* NaCNS (Pnma, #62), phosphorus at the sulfur position (P_{S}), 1 of 8 replaced: DFT-HSE06 a-axis length 13.60 angstrom, lattice constant b 4.049 angstrom, length of lattice vector c 5.726 angstrom, ⟨dNN⟩ at the dopant site 1.711 angstrom, ΔV/V (per-atom volumes) 0.539 %
* Ti₅Cu₃ (P4/mmm, #123), neutral titanium vacancy (V_{Ti}) (site 3 of 3), cell size N_atoms = 32: DFT-r2SCAN mean radial displacement of the defect's first coordination shell (positive outward) -0.086 angstrom, maximum host-atom displacement Δr_max 0.231 angstrom
* Si₃Ge₂Sn (I4̄m2, #119), (100) surface plane, 8.0-Å-thick slab passivated with hydrogen: WC E_vac − E_VBM 4.29 eV
* TiTaW₂ (P3̄m1, #164), neutral tungsten vacancy (V_{W}) (next to 4 Ta, 3 Ti and 1 W), 36-atom cell, μi = μi(pure element): MACE-MPA-0 (machine-learned potential) defect formation enthalpy ΔHf 2.93 eV
* BaVNiP₂ (I4̄m2, #119), (100) surface plane, 5.8 Å thick layer: DFT-PBEsol computed E_gap 0.00 eV
* LaYAl₂ (P4/mmm, #123), germanium at the aluminum position (Ge_{Al}), 1 of 16 replaced: DFT (LDA) DOS near EF (about ±0.4 eV) 0.526 states/eV per atom
* ZrSbSe (C2/m, #12), lead at the antimony position (Pb_{Sb}), 1 of 10 replaced: DFT-HSE06 energy of substitution 1.04 eV
* V₄Rh₅ (I4/mmm, #139): r2SCAN+D3(BJ) mean atomic volume 13.3 Å^3/atom
* Cs₂MnCl₆ (Fm3̄m, #225), (110) surface plane, 3.6 Å thick layer: DFT-r2SCAN surface energy σ 0.15 J m⁻²
* TiRu₃O₈ (P2/m, #10), neutral titanium on the ruthenium site (Ti_{Ru}) (site 2 of 2), 48-atom cell, μi = μi(pure element): DFT-r2SCAN defect formation enthalpy ΔHf -5.53 eV
* TaVPt₆ (P4/mmm, #123), neutral platinum on the tantalum site (Pt_{Ta}), cell size N_atoms = 32: DFT-r2SCAN mean radial displacement of the defect's first coordination shell (positive outward) 0.059 angstrom, maximum host-atom displacement Δr_max 0.067 angstrom
* HfSnPtSe6 (Cm), sheet, 1 layer: rVV10 computed Eg (direct) 1.038 eV